DFT results

At the r²SCAN+U level, NiSc2GeO6 (R3) shows a Ge 4p PDOS per atom integrated over occupied states of 0.9, a centroid of the occupied Ge 4p PDOS (E_VBM = 0) of -4.49 eV, an O 2p PDOS per atom integrated over occupied states of 5.0 and a centroid of the occupied O 2p PDOS (E_VBM = 0) of -2.35 eV. According to r2SCAN, AuNb(PO4)2 (C2/m) has an Au 5d PDOS per atom integrated over occupied states of 9.5, a centroid of the occupied Au 5d PDOS (E_VBM = 0) of -0.86 eV, a Nb 4d PDOS per atom integrated over occupied states of 2.5, a centroid of the occupied Nb 4d PDOS (E_VBM = 0) of -6.20 eV, a P 3p PDOS per atom integrated over occupied states of 1.0 and a centroid of the occupied P 3p PDOS (E_VBM = 0) of -6.69 eV. According to r²SCAN+rVV10, C8H6IN3 (Pna21) has a C 2p PDOS per atom integrated over occupied states of 2.8, a centroid of the occupied C 2p PDOS (E_VBM = 0) of -4.82 eV, a H 1s PDOS per atom integrated over occupied states of 0.7, a centroid of the occupied H 1s PDOS (E_VBM = 0) of -5.93 eV, a N 2p PDOS per atom integrated over occupied states of 3.1 and a centroid of the occupied N 2p PDOS (E_VBM = 0) of -4.91 eV. At the r2SCAN level, Ho2Ti2O7 pyrochlore shows a Ho 5d PDOS per atom integrated over occupied states of 1.1, a centroid of the occupied Ho 5d PDOS (E_VBM = 0) of -3.02 eV, a Ti 3d PDOS per atom integrated over occupied states of 1.9, a centroid of the occupied Ti 3d PDOS (E_VBM = 0) of -3.23 eV, an O 2p PDOS per atom integrated over occupied states of 4.9 and a centroid of the occupied O 2p PDOS (E_VBM = 0) of -2.27 eV.